First-principles data

elementary step cyclo[CCCH2CH2CCCH2CH]* + O* -> cyclo[CCCH2CHCCCHCH2]* + OH* on the Rh(211) surface | rev-vdW-DF2 (remark: this method missed its lab check) | E_act vs. separately adsorbed reactants 1.38 eV
dissociation step *Al(CH3)Cl2 → *AlCl2 + *CH3 on the (0001) facet of Ru | optB88-vdW//rev-vdW-DF2 (remark: the same calculation in rev-vdW-DF2 missed its lab check; a bond is so stretched that an adsorbate may be little more than its pieces; no saddle, as the path falls straight to the products) | Ea along the proposed path (from the adsorbed reactant) 0.23 eV
non-crystalline In-Ga oxide of metal composition In:Ga = 3:1, O atom (bonded to 4 In; 3.43 Å from the defect) at an O vacancy (charge +2; the missing O was bonded to 2 In and 1 Ga; nearest metals In at 2.5 Å, In at 2.6 Å, Ga at 2.9 Å, Ga at 3.1 Å and In at 3.5 Å) | HSE06 on r2SCAN geometries (remark: such values missed their lab check; a learned potential made the glass) | C_Q(¹⁷O) -4.03 MHz
near-interfacial V_O in an amorphous Al2O3/InGaZn4O7 bilayer, both layers amorphous, 2.2 Å into the amorphous InGaZn4O7 from interface 1 | HSE06 (remark: one site in one model; a metastable level; the glass itself may hold the carrier; this method missed its lab check) | +1/0 CTL referenced to the VBM of amorphous InGaZn4O7 1.64 eV
OH/NH-covered β-Si3N4(0001), with 6.0 OH nm⁻² and 6.0 NH nm⁻², reaction O-H* + Hf(MeCp)2Me2 → O-Hf(MeCp)2Me* + CH4 (Hf(MeCp)2Me2 = dimethylbis(methylcyclopentadienyl)hafnium), 1.50 nm² cell | optB88-vdW//r2SCAN+rVV10 (remark: not checked against measurements; the slab has a lower form) | reaction energy from the separated reactants to the adsorbed products -2.74 eV | reaction energy to the fully separated products, referenced to the separated reactants -2.53 eV | reaction energy from the separated reactants to the separated products, with the surface annealed -2.62 eV | desorption energy of the gaseous by-product 0.22 eV
gas-phase dissociative electron attachment e⁻ + ZrCp2Me2 → ZrCp2Me⁻ + CH3 | B2GP-PLYP-D3(BJ)//ωB97X-D3(BJ) (remark: not checked against measurements; a ground state's spin is unsure) | thermodynamic threshold energy at 0 K 2.37 eV
an O vacancy with added Cl near the interface of amorphous SiO2 on amorphous InGaZnO4 (model 2), 1.7 Å into the amorphous SiO2 from interface 1 | HISS (remark: one site in one model; a nearby site is lower; a lower state of another sort isn't counted; not checked against measurements) | Eb(Cl) at EF = EC of a-InGaZnO4 (vs. free Cl atom, Eb > 0 means bound) 3.83 eV
CH3CH2CH2CH adsorbed on the (111) facet of CoSi2 with Si as the terminating layer | optB88-vdW//rev-vdW-DF2 (remark: the same calculation in rev-vdW-DF2 missed its lab check) | formation energy referenced to gas-phase CH4 and H2 2.46 eV